Compound, System, Theory, Remark, Result
defect complex of an oxygen vacancy and an added nitrogen atom near the a-HfO₂/a-InGaZn₄O₇ heterointerface, 6.7 Å into the a-InGaZn₄O₇ from interface 1, hybrid DFT (HSE06), one site in one model; a metastable level; the glass itself may hold the carrier; this method missed its lab check, 0/-1 CTL referenced to the VBM of amorphous InGaZn₄O₇ 1.55 eV
O_i point defect near the interface of a-Al₂O₃ on a-InGaZn₄O₇, "2.3 Å inside a-Al₂O₃ from interface 2, Al coordination number 3 (q = 0) and 3 (q = -2)", DFT (r2SCAN), one site in one model; the defect moves or rebonds away from this site; not converged with the cell's size; the same calculation in HSE06 missed its lab check, 0/-2 CTL referenced to the VBM of amorphous InGaZn₄O₇ 0.68 eV